DFT results

At the r2SCAN meta-GGA level, Re at the bcc Mo Σ11 (113)[1-10] symmetric tilt boundary (lowest-energy site, one solute atom per 0.99 nm²) shows a distance between the rhenium solute and its closest molybdenum neighbor of 2.48 angstrom, a Bader charge of solute Re of -0.90 e and a Voronoi volume V$_V$ of solute Re of 14.8 Å3.